Relaxed structures from a DFT study of an adlayer of Cp on Rh(100)

They can include metastable forms and reference structures, such as a clean host or a free molecule. Learned potentials proposed many of the starting structures, and made any amorphous part.

A slab (C5H5Rh80), relaxed in rev-vdW-DF2 with the first 48 atoms held:
90
Lattice="10.7803 0 0 0 10.7803 0 0 0 25" pbc="T T F"
Rh 0 0 6
Rh 2.695 0 6
Rh 5.39 0 6
Rh 8.085 0 6
Rh 0 2.695 6
Rh 2.695 2.695 6
Rh 5.39 2.695 6
Rh 8.085 2.695 6
Rh 0 5.39 6
Rh 2.695 5.39 6
Rh 5.39 5.39 6
Rh 8.085 5.39 6
Rh 0 8.085 6
Rh 2.695 8.085 6
Rh 5.39 8.085 6
Rh 8.085 8.085 6
Rh 1.347 1.347 7.906
Rh 4.043 1.347 7.906
Rh 6.738 1.347 7.906
Rh 9.433 1.347 7.906
Rh 1.347 4.043 7.906
Rh 4.043 4.043 7.906
Rh 6.738 4.043 7.906
Rh 9.433 4.043 7.906
Rh 1.347 6.738 7.906
Rh 4.043 6.738 7.906
Rh 6.738 6.738 7.906
Rh 9.433 6.738 7.906
Rh 1.347 9.433 7.906
Rh 4.043 9.433 7.906
Rh 6.738 9.433 7.906
Rh 9.433 9.433 7.906
Rh 0 0 9.811
Rh 2.695 0 9.811
Rh 5.39 0 9.811
Rh 8.085 0 9.811
Rh 0 2.695 9.811
Rh 2.695 2.695 9.811
Rh 5.39 2.695 9.811
Rh 8.085 2.695 9.811
Rh 0 5.39 9.811
Rh 2.695 5.39 9.811
Rh 5.39 5.39 9.811
Rh 8.085 5.39 9.811
Rh 0 8.085 9.811
Rh 2.695 8.085 9.811
Rh 5.39 8.085 9.811
Rh 8.085 8.085 9.811
Rh 1.345 1.346 11.727
Rh 4.042 1.349 11.73
Rh 9.431 1.349 11.727
Rh 6.739 1.352 11.73
Rh 1.346 4.04 11.735
Rh 4.04 4.047 11.748
Rh 9.429 4.042 11.73
Rh 6.725 4.055 11.745
Rh 1.35 6.735 11.74
Rh 4.047 6.733 11.731
Rh 6.734 6.739 11.746
Rh 9.431 6.739 11.73
Rh 1.347 9.434 11.735
Rh 4.045 9.431 11.739
Rh 6.741 9.435 11.734
Rh 9.434 9.436 11.727
Rh 5.393 0.012 13.55
Rh 10.767 5.388 13.549
Rh 0 0.001 13.555
Rh 2.69 0.01 13.551
Rh 8.085 0.002 13.555
Rh 2.685 2.676 13.552
Rh 5.391 2.676 13.551
Rh 8.085 2.696 13.556
Rh 10.778 2.695 13.555
Rh 2.682 5.394 13.607
Rh 8.104 5.389 13.551
Rh 2.708 8.076 13.602
Rh 5.386 8.093 13.602
Rh 8.103 8.095 13.552
Rh 10.77 8.091 13.552
Rh 5.412 5.371 13.667
C 3.029 6.063 15.613
C 3.294 7.516 15.583
C 4.761 7.697 15.608
C 4.319 5.379 15.676
C 5.367 6.365 15.675
H 4.431 4.363 16.052
H 2.145 5.665 16.122
H 6.367 6.195 16.076
H 2.647 8.204 16.142
H 5.207 8.549 16.133

A slab (C5H5Rh80), relaxed in rev-vdW-DF2 with the first 48 atoms held:
90
Lattice="10.7803 0 0 0 10.7803 0 0 0 25" pbc="T T F"
Rh 0 0 6
Rh 2.695 0 6
Rh 5.39 0 6
Rh 8.085 0 6
Rh 0 2.695 6
Rh 2.695 2.695 6
Rh 5.39 2.695 6
Rh 8.085 2.695 6
Rh 0 5.39 6
Rh 2.695 5.39 6
Rh 5.39 5.39 6
Rh 8.085 5.39 6
Rh 0 8.085 6
Rh 2.695 8.085 6
Rh 5.39 8.085 6
Rh 8.085 8.085 6
Rh 1.347 1.347 7.906
Rh 4.043 1.347 7.906
Rh 6.738 1.347 7.906
Rh 9.433 1.347 7.906
Rh 1.347 4.043 7.906
Rh 4.043 4.043 7.906
Rh 6.738 4.043 7.906
Rh 9.433 4.043 7.906
Rh 1.347 6.738 7.906
Rh 4.043 6.738 7.906
Rh 6.738 6.738 7.906
Rh 9.433 6.738 7.906
Rh 1.347 9.433 7.906
Rh 4.043 9.433 7.906
Rh 6.738 9.433 7.906
Rh 9.433 9.433 7.906
Rh 0 0 9.811
Rh 2.695 0 9.811
Rh 5.39 0 9.811
Rh 8.085 0 9.811
Rh 0 2.695 9.811
Rh 2.695 2.695 9.811
Rh 5.39 2.695 9.811
Rh 8.085 2.695 9.811
Rh 0 5.39 9.811
Rh 2.695 5.39 9.811
Rh 5.39 5.39 9.811
Rh 8.085 5.39 9.811
Rh 0 8.085 9.811
Rh 2.695 8.085 9.811
Rh 5.39 8.085 9.811
Rh 8.085 8.085 9.811
Rh 4.043 1.349 11.73
Rh 6.74 1.346 11.727
Rh 9.434 1.349 11.727
Rh 1.347 1.352 11.73
Rh 4.044 4.047 11.746
Rh 6.739 4.039 11.734
Rh 9.436 4.042 11.729
Rh 1.359 4.055 11.745
Rh 1.351 6.74 11.748
Rh 4.037 6.734 11.731
Rh 6.736 6.736 11.739
Rh 9.434 6.738 11.73
Rh 1.345 9.433 11.735
Rh 4.04 9.43 11.74
Rh 6.738 9.434 11.735
Rh 9.431 9.436 11.727
Rh 2.692 0.013 13.549
Rh 8.096 5.387 13.549
Rh 0 0.003 13.555
Rh 5.396 0.01 13.552
Rh 8.086 0.001 13.555
Rh 0.001 2.696 13.556
Rh 2.694 2.677 13.551
Rh 5.4 2.678 13.552
Rh 8.087 2.695 13.555
Rh 5.396 5.394 13.603
Rh 10.759 5.389 13.551
Rh 2.698 8.099 13.608
Rh 5.38 8.073 13.603
Rh 8.094 8.09 13.551
Rh 10.76 8.095 13.552
Rh 2.676 5.368 13.665
C 4.99 6.018 15.607
C 4.82 7.486 15.584
C 3.369 7.762 15.615
C 3.653 5.42 15.672
C 2.676 6.477 15.674
H 1.658 6.371 16.047
H 3.476 4.423 16.077
H 5.838 5.566 16.133
H 5.515 8.126 16.142
H 2.977 8.649 16.122

A slab (C10H10Rh80), relaxed in rev-vdW-DF2 with the first 48 atoms held:
100
Lattice="10.7803 0 0 0 10.7803 0 0 0 25" pbc="T T F"
Rh 0 0 6
Rh 2.695 0 6
Rh 5.39 0 6
Rh 8.085 0 6
Rh 0 2.695 6
Rh 2.695 2.695 6
Rh 5.39 2.695 6
Rh 8.085 2.695 6
Rh 0 5.39 6
Rh 2.695 5.39 6
Rh 5.39 5.39 6
Rh 8.085 5.39 6
Rh 0 8.085 6
Rh 2.695 8.085 6
Rh 5.39 8.085 6
Rh 8.085 8.085 6
Rh 1.347 1.347 7.906
Rh 4.043 1.347 7.906
Rh 6.738 1.347 7.906
Rh 9.433 1.347 7.906
Rh 1.347 4.043 7.906
Rh 4.043 4.043 7.906
Rh 6.738 4.043 7.906
Rh 9.433 4.043 7.906
Rh 1.347 6.738 7.906
Rh 4.043 6.738 7.906
Rh 6.738 6.738 7.906
Rh 9.433 6.738 7.906
Rh 1.347 9.433 7.906
Rh 4.043 9.433 7.906
Rh 6.738 9.433 7.906
Rh 9.433 9.433 7.906
Rh 0 0 9.811
Rh 2.695 0 9.811
Rh 5.39 0 9.811
Rh 8.085 0 9.811
Rh 0 2.695 9.811
Rh 2.695 2.695 9.811
Rh 5.39 2.695 9.811
Rh 8.085 2.695 9.811
Rh 0 5.39 9.811
Rh 2.695 5.39 9.811
Rh 5.39 5.39 9.811
Rh 8.085 5.39 9.811
Rh 0 8.085 9.811
Rh 2.695 8.085 9.811
Rh 5.39 8.085 9.811
Rh 8.085 8.085 9.811
Rh 1.35 1.341 11.729
Rh 9.429 1.342 11.724
Rh 4.04 1.352 11.741
Rh 6.721 1.36 11.738
Rh 1.356 4.039 11.741
Rh 4.048 4.033 11.724
Rh 6.732 4.044 11.746
Rh 9.434 4.042 11.733
Rh 1.342 6.737 11.746
Rh 4.044 6.738 11.733
Rh 6.746 6.741 11.741
Rh 9.438 6.747 11.724
Rh 1.331 9.421 11.737
Rh 4.039 9.438 11.724
Rh 6.741 9.439 11.73
Rh 9.43 9.428 11.742
Rh 0 0.022 13.549
Rh 8.102 2.683 13.544
Rh 10.77 2.679 13.542
Rh 2.712 8.098 13.544
Rh 5.379 8.101 13.542
Rh 5.389 10.759 13.549
Rh 8.076 0.022 13.551
Rh 2.681 2.694 13.609
Rh 2.725 5.377 13.594
Rh 5.373 5.396 13.59
Rh 8.115 5.402 13.593
Rh 10.764 5.386 13.59
Rh 8.069 8.086 13.612
Rh 2.686 10.759 13.551
Rh 5.415 2.677 13.666
Rh 0.025 8.102 13.662
C 3.011 3.379 15.611
C 3.303 4.828 15.578
C 4.775 4.983 15.598
C 10.171 5.81 15.597
C 8.696 5.939 15.579
C 8.379 7.382 15.614
C 4.287 2.672 15.672
C 5.356 3.636 15.666
C 10.729 7.168 15.663
C 9.641 8.112 15.67
H 4.382 1.652 16.041
H 9.719 9.136 16.033
H 2.121 2.995 16.119
H 6.349 3.443 16.076
H 10.639 4.979 16.137
H 5.229 5.824 16.135
H 0.934 7.379 16.082
H 7.48 7.752 16.116
H 8.086 5.229 16.152
H 2.679 5.527 16.151

A slab (C10H10Rh80), relaxed in rev-vdW-DF2 with the first 48 atoms held:
100
Lattice="10.7803 0 0 0 10.7803 0 0 0 25" pbc="T T F"
Rh 0 0 6
Rh 2.695 0 6
Rh 5.39 0 6
Rh 8.085 0 6
Rh 0 2.695 6
Rh 2.695 2.695 6
Rh 5.39 2.695 6
Rh 8.085 2.695 6
Rh 0 5.39 6
Rh 2.695 5.39 6
Rh 5.39 5.39 6
Rh 8.085 5.39 6
Rh 0 8.085 6
Rh 2.695 8.085 6
Rh 5.39 8.085 6
Rh 8.085 8.085 6
Rh 1.347 1.347 7.906
Rh 4.043 1.347 7.906
Rh 6.738 1.347 7.906
Rh 9.433 1.347 7.906
Rh 1.347 4.043 7.906
Rh 4.043 4.043 7.906
Rh 6.738 4.043 7.906
Rh 9.433 4.043 7.906
Rh 1.347 6.738 7.906
Rh 4.043 6.738 7.906
Rh 6.738 6.738 7.906
Rh 9.433 6.738 7.906
Rh 1.347 9.433 7.906
Rh 4.043 9.433 7.906
Rh 6.738 9.433 7.906
Rh 9.433 9.433 7.906
Rh 0 0 9.811
Rh 2.695 0 9.811
Rh 5.39 0 9.811
Rh 8.085 0 9.811
Rh 0 2.695 9.811
Rh 2.695 2.695 9.811
Rh 5.39 2.695 9.811
Rh 8.085 2.695 9.811
Rh 0 5.39 9.811
Rh 2.695 5.39 9.811
Rh 5.39 5.39 9.811
Rh 8.085 5.39 9.811
Rh 0 8.085 9.811
Rh 2.695 8.085 9.811
Rh 5.39 8.085 9.811
Rh 8.085 8.085 9.811
Rh 6.735 1.341 11.73
Rh 9.437 1.342 11.724
Rh 1.365 1.36 11.738
Rh 4.046 1.352 11.741
Rh 1.353 4.044 11.746
Rh 4.037 4.033 11.724
Rh 6.729 4.039 11.741
Rh 9.432 4.042 11.733
Rh 1.339 6.741 11.741
Rh 4.041 6.738 11.733
Rh 6.743 6.736 11.746
Rh 9.427 6.747 11.724
Rh 1.345 9.439 11.73
Rh 4.047 9.438 11.724
Rh 6.755 9.42 11.738
Rh 9.436 9.428 11.742
Rh 8.086 0.022 13.549
Rh 8.096 2.679 13.542
Rh 10.763 2.683 13.544
Rh 2.706 8.101 13.542
Rh 5.373 8.098 13.545
Rh 2.696 10.759 13.549
Rh 0.009 0.021 13.551
Rh 5.404 2.694 13.609
Rh 2.711 5.396 13.59
Rh 5.359 5.376 13.594
Rh 8.102 5.385 13.59
Rh 10.75 5.404 13.594
Rh 0.015 8.086 13.609
Rh 5.399 10.759 13.551
Rh 2.67 2.677 13.666
Rh 8.06 8.103 13.665
C 5.074 3.379 15.611
C 4.781 4.828 15.578
C 3.309 4.981 15.598
C 8.699 5.801 15.598
C 10.171 5.951 15.578
C 10.468 7.399 15.612
C 3.798 2.671 15.672
C 2.728 3.634 15.666
C 8.121 7.15 15.665
C 9.194 8.11 15.672
H 3.705 1.65 16.041
H 9.103 9.131 16.04
H 5.965 2.996 16.119
H 1.736 3.439 16.077
H 8.241 4.962 16.135
H 2.853 5.822 16.135
H 7.13 7.347 16.077
H 0.58 7.78 16.119
H 0.011 5.25 16.152
H 5.403 5.527 16.152

A slab (C10H10Rh80), relaxed in rev-vdW-DF2 with the first 48 atoms held:
100
Lattice="10.7803 0 0 0 10.7803 0 0 0 25" pbc="T T F"
Rh 0 0 6
Rh 2.695 0 6
Rh 5.39 0 6
Rh 8.085 0 6
Rh 0 2.695 6
Rh 2.695 2.695 6
Rh 5.39 2.695 6
Rh 8.085 2.695 6
Rh 0 5.39 6
Rh 2.695 5.39 6
Rh 5.39 5.39 6
Rh 8.085 5.39 6
Rh 0 8.085 6
Rh 2.695 8.085 6
Rh 5.39 8.085 6
Rh 8.085 8.085 6
Rh 1.347 1.347 7.906
Rh 4.043 1.347 7.906
Rh 6.738 1.347 7.906
Rh 9.433 1.347 7.906
Rh 1.347 4.043 7.906
Rh 4.043 4.043 7.906
Rh 6.738 4.043 7.906
Rh 9.433 4.043 7.906
Rh 1.347 6.738 7.906
Rh 4.043 6.738 7.906
Rh 6.738 6.738 7.906
Rh 9.433 6.738 7.906
Rh 1.347 9.433 7.906
Rh 4.043 9.433 7.906
Rh 6.738 9.433 7.906
Rh 9.433 9.433 7.906
Rh 0 0 9.811
Rh 2.695 0 9.811
Rh 5.39 0 9.811
Rh 8.085 0 9.811
Rh 0 2.695 9.811
Rh 2.695 2.695 9.811
Rh 5.39 2.695 9.811
Rh 8.085 2.695 9.811
Rh 0 5.39 9.811
Rh 2.695 5.39 9.811
Rh 5.39 5.39 9.811
Rh 8.085 5.39 9.811
Rh 0 8.085 9.811
Rh 2.695 8.085 9.811
Rh 5.39 8.085 9.811
Rh 8.085 8.085 9.811
Rh 4.043 1.349 11.733
Rh 6.743 1.343 11.724
Rh 9.437 1.344 11.742
Rh 1.338 1.353 11.724
Rh 1.349 4.037 11.746
Rh 6.744 4.045 11.73
Rh 9.445 4.026 11.738
Rh 4.046 4.051 11.74
Rh 1.348 6.739 11.733
Rh 4.052 6.744 11.724
Rh 6.734 6.735 11.741
Rh 9.428 6.734 11.724
Rh 1.344 9.441 11.741
Rh 4.041 9.427 11.746
Rh 6.725 9.416 11.738
Rh 9.427 9.435 11.73
Rh 5.403 0.017 13.544
Rh 5.406 2.685 13.542
Rh 8.064 2.694 13.549
Rh 10.768 5.407 13.544
Rh 8.107 8.084 13.549
Rh 10.764 8.074 13.542
Rh 2.682 0.031 13.594
Rh 2.7 2.679 13.59
Rh 2.71 5.42 13.594
Rh 5.391 5.376 13.608
Rh 8.107 5.381 13.551
Rh 2.689 8.069 13.591
Rh -0.001 10.765 13.61
Rh 8.064 10.771 13.551
Rh 10.762 2.721 13.665
Rh 5.409 8.111 13.667
C 0.691 0.309 15.612
C 2.138 0.613 15.578
C 2.28 2.086 15.597
C 4.714 5.711 15.611
C 3.263 5.995 15.578
C 3.1 7.466 15.599
C 10.754 1.579 15.672
C 0.928 2.657 15.665
C 5.413 6.992 15.673
C 4.443 8.055 15.666
H 9.732 1.666 16.038
H 6.433 7.092 16.044
H 3.116 2.547 16.136
H 0.727 3.646 16.079
H 5.103 4.824 16.121
H 2.256 7.916 16.134
H 4.631 9.049 16.075
H 0.314 10.195 16.119
H 2.569 5.368 16.153
H 2.841 10.777 16.153

A slab (C10H10Rh80), relaxed in rev-vdW-DF2 with the first 48 atoms held:
100
Lattice="10.7803 0 0 0 10.7803 0 0 0 25" pbc="T T F"
Rh 0 0 6
Rh 2.695 0 6
Rh 5.39 0 6
Rh 8.085 0 6
Rh 0 2.695 6
Rh 2.695 2.695 6
Rh 5.39 2.695 6
Rh 8.085 2.695 6
Rh 0 5.39 6
Rh 2.695 5.39 6
Rh 5.39 5.39 6
Rh 8.085 5.39 6
Rh 0 8.085 6
Rh 2.695 8.085 6
Rh 5.39 8.085 6
Rh 8.085 8.085 6
Rh 1.347 1.347 7.906
Rh 4.043 1.347 7.906
Rh 6.738 1.347 7.906
Rh 9.433 1.347 7.906
Rh 1.347 4.043 7.906
Rh 4.043 4.043 7.906
Rh 6.738 4.043 7.906
Rh 9.433 4.043 7.906
Rh 1.347 6.738 7.906
Rh 4.043 6.738 7.906
Rh 6.738 6.738 7.906
Rh 9.433 6.738 7.906
Rh 1.347 9.433 7.906
Rh 4.043 9.433 7.906
Rh 6.738 9.433 7.906
Rh 9.433 9.433 7.906
Rh 0 0 9.811
Rh 2.695 0 9.811
Rh 5.39 0 9.811
Rh 8.085 0 9.811
Rh 0 2.695 9.811
Rh 2.695 2.695 9.811
Rh 5.39 2.695 9.811
Rh 8.085 2.695 9.811
Rh 0 5.39 9.811
Rh 2.695 5.39 9.811
Rh 5.39 5.39 9.811
Rh 8.085 5.39 9.811
Rh 0 8.085 9.811
Rh 2.695 8.085 9.811
Rh 5.39 8.085 9.811
Rh 8.085 8.085 9.811
Rh 1.342 1.346 11.729
Rh 4.045 1.342 11.724
Rh 6.752 1.354 11.738
Rh 9.434 1.352 11.743
Rh 1.341 4.04 11.742
Rh 4.045 4.042 11.732
Rh 6.747 4.042 11.744
Rh 9.43 4.033 11.724
Rh 1.354 6.74 11.743
Rh 4.043 6.747 11.724
Rh 6.728 6.739 11.744
Rh 9.431 6.738 11.733
Rh 1.356 9.431 11.73
Rh 4.043 9.428 11.744
Rh 6.725 9.429 11.737
Rh 9.431 9.438 11.724
Rh 2.689 0.022 13.55
Rh 2.707 2.68 13.542
Rh 5.374 2.682 13.543
Rh 8.101 8.099 13.543
Rh 10.768 8.099 13.543
Rh 5.394 0.023 13.551
Rh 0.018 2.694 13.615
Rh 2.718 5.396 13.591
Rh 5.367 5.391 13.591
Rh 8.107 5.392 13.591
Rh 10.755 5.381 13.591
Rh 2.674 8.088 13.623
Rh 0.007 10.758 13.55
Rh 8.084 10.758 13.551
Rh 8.06 2.679 13.659
Rh 5.415 8.098 13.65
C 10.509 3.413 15.617
C 10.174 4.851 15.579
C 8.697 4.961 15.595
C 4.781 5.841 15.592
C 3.302 5.903 15.583
C 2.922 7.329 15.624
C 9.259 2.667 15.668
C 8.156 3.595 15.659
C 5.279 7.224 15.651
C 4.143 8.116 15.665
H 9.193 1.641 16.028
H 4.178 9.146 16.017
H 0.636 3.054 16.113
H 7.178 3.371 16.087
H 5.286 5.04 16.147
H 2.726 5.158 16.145
H 10.775 5.574 16.146
H 8.219 5.782 16.142
H 6.244 7.48 16.094
H 1.999 7.662 16.107

A slab (C15H15Rh80), relaxed in rev-vdW-DF2 with the first 48 atoms held:
110
Lattice="10.7803 0 0 0 10.7803 0 0 0 25" pbc="T T F"
Rh 0 0 6
Rh 2.695 0 6
Rh 5.39 0 6
Rh 8.085 0 6
Rh 0 2.695 6
Rh 2.695 2.695 6
Rh 5.39 2.695 6
Rh 8.085 2.695 6
Rh 0 5.39 6
Rh 2.695 5.39 6
Rh 5.39 5.39 6
Rh 8.085 5.39 6
Rh 0 8.085 6
Rh 2.695 8.085 6
Rh 5.39 8.085 6
Rh 8.085 8.085 6
Rh 1.347 1.347 7.906
Rh 4.043 1.347 7.906
Rh 6.738 1.347 7.906
Rh 9.433 1.347 7.906
Rh 1.347 4.043 7.906
Rh 4.043 4.043 7.906
Rh 6.738 4.043 7.906
Rh 9.433 4.043 7.906
Rh 1.347 6.738 7.906
Rh 4.043 6.738 7.906
Rh 6.738 6.738 7.906
Rh 9.433 6.738 7.906
Rh 1.347 9.433 7.906
Rh 4.043 9.433 7.906
Rh 6.738 9.433 7.906
Rh 9.433 9.433 7.906
Rh 0 0 9.811
Rh 2.695 0 9.811
Rh 5.39 0 9.811
Rh 8.085 0 9.811
Rh 0 2.695 9.811
Rh 2.695 2.695 9.811
Rh 5.39 2.695 9.811
Rh 8.085 2.695 9.811
Rh 0 5.39 9.811
Rh 2.695 5.39 9.811
Rh 5.39 5.39 9.811
Rh 8.085 5.39 9.811
Rh 0 8.085 9.811
Rh 2.695 8.085 9.811
Rh 5.39 8.085 9.811
Rh 8.085 8.085 9.811
Rh 1.348 1.349 11.744
Rh 4.035 1.338 11.718
Rh 6.738 1.35 11.738
Rh 9.44 1.36 11.72
Rh 1.334 4.034 11.74
Rh 4.04 4.04 11.737
Rh 6.739 4.047 11.748
Rh 1.346 6.739 11.715
Rh 4.044 6.734 11.727
Rh 6.743 6.731 11.717
Rh 9.43 6.739 11.732
Rh 1.363 9.446 11.738
Rh 4.047 9.431 11.744
Rh 6.739 9.43 11.744
Rh 9.439 9.434 11.737
Rh 9.418 4.058 11.751
Rh 0.023 5.417 13.541
Rh 2.678 5.398 13.543
Rh 0.023 8.085 13.545
Rh 2.679 8.061 13.543
Rh 5.406 0.004 13.604
Rh 8.113 0.02 13.578
Rh 10.762 0.009 13.592
Rh 0.007 2.72 13.639
Rh 2.714 2.689 13.592
Rh 5.363 2.67 13.582
Rh 8.07 2.685 13.607
Rh 5.375 5.404 13.594
Rh 5.405 8.052 13.592
Rh 8.084 8.084 13.589
Rh 2.687 10.754 13.643
Rh 8.106 5.401 13.66
C 8.694 0.537 15.567
C 10.174 0.517 15.58
C 5.19 0.726 15.612
C 2.837 0.802 15.645
C 8.271 1.95 15.614
C 10.624 1.921 15.643
C 4.793 2.15 15.571
C 3.313 2.195 15.582
C 5.737 6.063 15.599
C 5.996 7.518 15.573
C 7.466 7.705 15.596
C 3.98 10.709 15.647
C 9.463 2.772 15.651
C 7.033 5.388 15.658
C 8.079 6.376 15.666
H 9.481 3.803 15.997
H 7.146 4.378 16.046
H 3.94 9.679 15.994
H 6.102 0.397 16.113
H 1.902 0.514 16.119
H 0.771 2.226 16.123
H 7.35 2.246 16.115
H 2.811 2.991 16.147
H 4.86 5.665 16.122
H 9.079 6.22 16.072
H 7.908 8.543 16.142
H 10.687 10.512 16.149
H 5.34 2.897 16.159
H 5.362 8.184 16.171
H 8.152 10.569 16.156

A slab (C15H15Rh80), relaxed in rev-vdW-DF2 with the first 48 atoms held:
110
Lattice="10.7803 0 0 0 10.7803 0 0 0 25" pbc="T T F"
Rh 0 0 6
Rh 2.695 0 6
Rh 5.39 0 6
Rh 8.085 0 6
Rh 0 2.695 6
Rh 2.695 2.695 6
Rh 5.39 2.695 6
Rh 8.085 2.695 6
Rh 0 5.39 6
Rh 2.695 5.39 6
Rh 5.39 5.39 6
Rh 8.085 5.39 6
Rh 0 8.085 6
Rh 2.695 8.085 6
Rh 5.39 8.085 6
Rh 8.085 8.085 6
Rh 1.347 1.347 7.906
Rh 4.043 1.347 7.906
Rh 6.738 1.347 7.906
Rh 9.433 1.347 7.906
Rh 1.347 4.043 7.906
Rh 4.043 4.043 7.906
Rh 6.738 4.043 7.906
Rh 9.433 4.043 7.906
Rh 1.347 6.738 7.906
Rh 4.043 6.738 7.906
Rh 6.738 6.738 7.906
Rh 9.433 6.738 7.906
Rh 1.347 9.433 7.906
Rh 4.043 9.433 7.906
Rh 6.738 9.433 7.906
Rh 9.433 9.433 7.906
Rh 0 0 9.811
Rh 2.695 0 9.811
Rh 5.39 0 9.811
Rh 8.085 0 9.811
Rh 0 2.695 9.811
Rh 2.695 2.695 9.811
Rh 5.39 2.695 9.811
Rh 8.085 2.695 9.811
Rh 0 5.39 9.811
Rh 2.695 5.39 9.811
Rh 5.39 5.39 9.811
Rh 8.085 5.39 9.811
Rh 0 8.085 9.811
Rh 2.695 8.085 9.811
Rh 5.39 8.085 9.811
Rh 8.085 8.085 9.811
Rh 4.039 1.347 11.732
Rh 6.737 1.345 11.715
Rh 1.353 1.355 11.717
Rh 9.435 1.351 11.728
Rh 6.724 4.05 11.739
Rh 9.43 4.044 11.738
Rh 1.346 6.735 11.738
Rh 4.048 6.725 11.72
Rh 6.736 6.736 11.743
Rh 9.423 6.747 11.718
Rh 1.347 9.435 11.742
Rh 4.048 9.432 11.736
Rh 6.752 9.418 11.738
Rh 9.435 9.435 11.743
Rh 1.348 4.04 11.751
Rh 4.027 4.028 11.751
Rh 5.412 0 13.545
Rh 8.069 0.024 13.543
Rh 5.412 2.668 13.541
Rh 8.066 2.687 13.543
Rh 0.014 0.03 13.59
Rh 2.693 0.002 13.588
Rh 10.761 2.681 13.599
Rh 2.674 5.399 13.616
Rh 5.393 5.369 13.631
Rh 8.1 5.395 13.591
Rh 10.748 5.418 13.584
Rh 0.009 8.08 13.597
Rh 2.718 8.067 13.577
Rh 5.366 8.075 13.592
Rh 8.072 8.114 13.649
Rh 2.716 2.682 13.656
C 2.086 0.397 15.593
C 0.61 0.543 15.574
C 0.311 1.99 15.603
C 8.686 5.883 15.584
C 10.165 5.952 15.568
C 5.193 6.143 15.634
C 2.84 6.16 15.624
C 10.54 7.384 15.607
C 3.287 7.563 15.57
C 4.767 7.556 15.576
C 2.661 1.744 15.661
C 1.586 2.701 15.654
C 4.012 5.315 15.651
C 8.189 7.266 15.653
C 9.314 8.16 15.652
H 1.672 3.718 16.031
H 4.016 4.284 15.998
H 9.261 9.189 16.001
H 3.652 1.927 16.08
H 10.201 2.365 16.118
H 8.198 5.077 16.146
H 6.111 5.821 16.124
H 1.909 5.879 16.116
H 7.245 7.536 16.117
H 0.663 7.727 16.114
H 5.295 8.33 16.148
H 2.552 10.356 16.146
H 10.723 5.216 16.161
H 2.758 8.325 16.155
H 10.777 10.635 16.168

A slab (C15H15Rh80), relaxed in rev-vdW-DF2 with the first 48 atoms held:
110
Lattice="10.7803 0 0 0 10.7803 0 0 0 25" pbc="T T F"
Rh 0 0 6
Rh 2.695 0 6
Rh 5.39 0 6
Rh 8.085 0 6
Rh 0 2.695 6
Rh 2.695 2.695 6
Rh 5.39 2.695 6
Rh 8.085 2.695 6
Rh 0 5.39 6
Rh 2.695 5.39 6
Rh 5.39 5.39 6
Rh 8.085 5.39 6
Rh 0 8.085 6
Rh 2.695 8.085 6
Rh 5.39 8.085 6
Rh 8.085 8.085 6
Rh 1.347 1.347 7.906
Rh 4.043 1.347 7.906
Rh 6.738 1.347 7.906
Rh 9.433 1.347 7.906
Rh 1.347 4.043 7.906
Rh 4.043 4.043 7.906
Rh 6.738 4.043 7.906
Rh 9.433 4.043 7.906
Rh 1.347 6.738 7.906
Rh 4.043 6.738 7.906
Rh 6.738 6.738 7.906
Rh 9.433 6.738 7.906
Rh 1.347 9.433 7.906
Rh 4.043 9.433 7.906
Rh 6.738 9.433 7.906
Rh 9.433 9.433 7.906
Rh 0 0 9.811
Rh 2.695 0 9.811
Rh 5.39 0 9.811
Rh 8.085 0 9.811
Rh 0 2.695 9.811
Rh 2.695 2.695 9.811
Rh 5.39 2.695 9.811
Rh 8.085 2.695 9.811
Rh 0 5.39 9.811
Rh 2.695 5.39 9.811
Rh 5.39 5.39 9.811
Rh 8.085 5.39 9.811
Rh 0 8.085 9.811
Rh 2.695 8.085 9.811
Rh 5.39 8.085 9.811
Rh 8.085 8.085 9.811
Rh 1.351 1.345 11.735
Rh 6.739 1.343 11.743
Rh 9.435 1.347 11.736
Rh 1.354 4.034 11.719
Rh 4.038 4.044 11.743
Rh 9.44 4.041 11.744
Rh 6.746 4.051 11.715
Rh 1.342 6.732 11.728
Rh 4.043 6.74 11.736
Rh 6.736 6.745 11.744
Rh 1.345 9.43 11.714
Rh 4.04 9.436 11.735
Rh 6.729 9.44 11.719
Rh 9.427 9.428 11.728
Rh 4.042 1.347 11.758
Rh 9.419 6.724 11.755
Rh 0.006 8.091 13.546
Rh 2.67 8.087 13.542
Rh 0.002 10.755 13.542
Rh 2.67 10.755 13.54
Rh 0.01 2.685 13.592
Rh 5.424 2.729 13.58
Rh 8.079 2.705 13.581
Rh 0.035 5.375 13.595
Rh 2.683 5.391 13.59
Rh 5.4 5.383 13.581
Rh 5.38 8.095 13.592
Rh 8.07 8.121 13.595
Rh 8.086 10.768 13.59
Rh 5.359 0.023 13.662
Rh 2.718 2.664 13.662
Rh 8.104 5.409 13.666
C 7.458 3.073 15.583
C 0.338 3.321 15.6
C 5.995 3.299 15.552
C 0.623 4.777 15.567
C 5.769 4.763 15.584
C 2.091 4.937 15.591
C 6.016 8.422 15.6
C 7.472 8.708 15.567
C 7.631 10.176 15.591
C 1.615 2.624 15.666
C 2.673 3.592 15.665
C 8.091 4.386 15.662
C 7.081 5.395 15.662
C 5.318 9.699 15.666
C 6.287 10.757 15.665
H 1.712 1.603 16.033
H 4.297 9.796 16.033
H 6.098 0.947 16.11
H 7.879 2.22 16.124
H 10.249 2.912 16.121
H 3.643 3.405 16.11
H 9.072 4.543 16.091
H 4.915 5.184 16.125
H 0.019 5.486 16.149
H 2.535 5.778 16.137
H 7.239 6.377 16.092
H 5.606 7.553 16.121
H 8.18 8.104 16.148
H 8.472 10.62 16.137
H 5.347 2.652 16.153
